Simulation summary

Task: estimate the PBEsol result for cubic CaAg₅ (F4̄3m).
Answer: atomic volume 19.2 Å3/atom

Q: What does r2SCAN give for tetragonal La₂Sn₂O₅S₂ (I4/mmm)?
A: The atomic volume is 17.6 Å3/atom.